When a Cu(i)-Si(Hf) pair in monoclinic hafnium oxide (charge +2, spin 1/2, about C1 symmetry, nucleus: Cu with 5 O at 1.91 to 2.24 Å, 1 Si at 2.52 Å and 1 Hf at 2.74 Å, part of the defect and with the most spin) is calculated with r2SCAN on HSE06 geometries (remark: transition-metal guests' couplings missed their lab check; the orbital term is left out, and may be large), the ⁶³Cu anisotropic hyperfine constant b (A∥ = a + 2b) is -234 MHz. When a S(O)-Cu(Zn) pair in wurtzite zinc oxide (space group No. 186) (charge 0, spin 1/2, about Cs symmetry, nucleus: Cu with 3 O at 1.91 to 2.12 Å and 1 S at 2.22 Å, part of the defect and with the most spin) is calculated with r2SCAN on HSE06 geometries (remark: transition-metal guests' couplings missed their lab check; the orbital term is left out, and may be large), the ⁶³Cu anisotropic hyperfine constant b (A∥ = a + 2b) is -206 MHz.